First-principles data

| Crystal | Symmetry | Functional | Remark | Highest Γ-point phonon frequency [1/cm] |
|---|---|---|---|---|
| Pb$_4$Zn$_4$S$_7$Se | Cm, monoclinic | PET-OMat-S (machine-learned potential) | without LO-TO splitting | 323 |